DFT results

[DFT (r2SCAN)] RaZnOS in Cmcm: calculated least direct gap with spin-orbit coupling = 2.61 eV
[r2SCAN+U] Tl3Mg2CoF9 in P-3m1: electrons per atom (filled shells, Tl 6s) = 1.9, band centre from the valence band top (filled shells, Tl 6s) = -1.99 eV, electrons per atom (filled shells, Tl 6p) = 0.5, band centre from the valence band top (filled shells, Tl 6p) = -3.72 eV, electrons per atom (filled shells, Co 3d) = 7.1, band centre from the valence band top (filled shells, Co 3d) = -2.24 eV
[r2SCAN with spin–orbit coupling] Na2Se2O7 in P-1: r2SCAN gap with the coupling = 3.85 eV
[r2SCAN+rVV10] KPbBiBr6 in P-31c: electrons per atom (filled shells, K 3p) = 6.0, band centre from the valence band top (filled shells, K 3p) = -12.09 eV, electrons per atom (filled shells, Pb 6s) = 2.0, band centre from the valence band top (filled shells, Pb 6s) = -6.08 eV, electrons per atom (filled shells, Pb 6p) = 1.3, electrons per atom (filled shells, Bi 6s) = 2.0
[r2SCAN+rVV10] MgTeO3·6H2O in R3: hole mass (along c) = 2.1 m_e
[DFT (r2SCAN)] RbCuHF6 in P1: electron density of states mass = 20 m_e, effective density of conduction states at 300 K = 2.3e+21 per cm³, distance to the next conduction band of its spin = 0.31 eV, hole mass = 35 m_e, hole density of states mass = 22 m_e, effective density of valence states at 300 K = 2.5e+21 per cm³
[DFT (r2SCAN)] SrMg2Ga in Cmcm: elastic constant (C11) = 71.0 GPa, elastic constant (C12) = 24.0 GPa, elastic constant (C13) = 29.4 GPa, elastic constant (C22) = 60.3 GPa, elastic constant (C23) = 10.2 GPa, elastic constant (C33) = 57.2 GPa
[DFT (r2SCAN)] MnPtZn2 in I4/mmm: interband ε2 (0.5 eV) = 35, interband ε2 (0.75 eV) = 24, interband ε2 (1 eV) = 18, interband ε2 (1.25 eV) = 23, interband ε2 (1.5 eV) = 29, interband ε2 (2 eV) = 27
[r2SCAN+rVV10] C2H12GaN2O11P3 in Cc: electrons per atom (filled shells, O 2p) = 5.0, band centre from the valence band top (filled shells, O 2p) = -2.91 eV
[DFT (r2SCAN)] NbIrZn in Cmcm: interband ε2 (3 eV) = 18, interband ε2 (5 eV) = 14
[DFT (r2SCAN)] Eu3Zn2Sb3O14 in R-3m: magnetisation = 0.76 T
[DFT (r2SCAN)] RbLi3Zn4F12 in Im-3: energy above hull = 44 meV/atom, cohesive energy = 3.87 eV/atom, density = 4.43 g/cm³
[r2SCAN+rVV10] BaLaAuS3 in Pnma: elastic constant (C44) = 39.3 GPa, elastic constant (C55) = 10.0 GPa, elastic constant (C66) = 28.4 GPa
[r2SCAN+rVV10] Cs3Ce2AgS6 in C2/m: energy above hull = 61 meV/atom, cohesive energy = 4.34 eV/atom, density = 4.65 g/cm³
[DFT (r2SCAN)] Nb5PdPt4 in P4/mmm: calculated band gap with spin-orbit coupling = 0.00 eV
[DFT (r2SCAN)] Mg6Au5Sn in Immm: bulk modulus = 83 GPa
[DFT (r2SCAN)] La2Rh3PtGe4 in P-4m2: bulk modulus = 141 GPa
[r2SCAN+U] CuMnRuO6 in C2/c: net magnetic moment = 0.0 μB per atom
[DFT (r2SCAN)] Mn3Ti3S8 in R-3m: site moments (Ti) = -0.45 μB
[r2SCAN+rVV10] Ba2TaAs3 in Cmcm: shear modulus = 25.9 GPa, Young's modulus = 66.8 GPa, Poisson ratio = 0.29, density = 6.67 g/cm³, hydrostatic bulk modulus = 52.0 GPa, universal anisotropy index = 1.2
[DFT (r2SCAN)] Pd2Au3In2 in C2/m (remark: metallic, and in good metals electrons carry most of the heat): bulk over shear modulus = 4.60, longitudinal sound speed = 3.47 km/s, transverse sound speed = 1.42 km/s, mean sound speed = 1.61 km/s, Debye temperature = 184 K, minimum lattice thermal conductivity = 0.52 W/(m K)
[r2SCAN+rVV10] Sr4AsSe2 in Cmcm: field gradient Vzz (As) = 9.23 ×10²¹ V/m², field gradient's asymmetry (As) = 0.93, quadrupole coupling size (As) = 69.4 MHz, highest NQR line (As) = 39.4 MHz, field gradient Vzz (Se) = -0.58 ×10²¹ V/m², field gradient's asymmetry (Se) = 1
[DFT (r2SCAN)] RbTl2Al3F12 in R-3m: mean Bader basin volume (Rb) = 22.2 Å³, mean Bader basin volume (Tl) = 32.0 Å³, mean Bader basin volume (Al) = 3.0 Å³, mean Bader basin volume (F) = 14.0 Å³
[DFT (r2SCAN)] TiRuRhSn in F-43m: interband ε2 (3 eV) = 26, interband ε2 (5 eV) = 9.7
[r2SCAN+rVV10] Li2TlAsBr6 in R-3: mean electron effective mass = 0.83 electron masses
[hybrid DFT (HSE06)] NiVAsO6 in P-31c: calculated least direct gap = 2.77 eV
[r2SCAN+rVV10] Sr8CaP6 in R-3: elastic constant (C11) = 75.5 GPa, elastic constant (C12) = 37.4 GPa, elastic constant (C13) = 32.8 GPa, elastic constant (C33) = 40.4 GPa, elastic constant (C44) = 33.5 GPa, elastic constant (C14) = 0.0 GPa
[r2SCAN+rVV10] cubic potassium cesium antimonide: distance to the next valence band = 0.00 eV
[DFT (r2SCAN)] La2Ge9 in Pmmn: electrons per atom (filled shells, La 5d) = 2.2, band centre from the Fermi level (filled shells, La 5d) = -2.66 eV, electrons per atom (filled shells, La 4f) = 0.2, band centre from the Fermi level (filled shells, La 4f) = -1.41 eV, electrons per atom (filled shells, Ge 4s) = 1.4, band centre from the Fermi level (filled shells, Ge 4s) = -8.23 eV
[DFT (r2SCAN)] YRhIn in Pnma: mean Bader charge (Y) = 1.66 e, mean Bader charge (Rh) = -1.58 e, mean Bader charge (In) = -0.08 e
[r2SCAN+rVV10] FeIn2TeSe3 in P1: bulk over shear modulus = 2.04, longitudinal sound speed = 3.20 km/s, transverse sound speed = 1.74 km/s, mean sound speed = 1.94 km/s, Debye temperature = 189 K, minimum lattice thermal conductivity = 0.40 W/(m K)
[r2SCAN+U shifted to the HSE06 gap] NaTl2Cr3F12 in C2/m: onset of direct absorption at 1 per μm = 5.53 eV, calculated onset above band gap = 0.66 eV, onset of direct absorption at 10 per μm = 6.66 eV, direct absorption at 589 nm = 0.00 per μm, efficiency of an ideal solar cell 0.5 μm thick by direct absorption = 0.0 %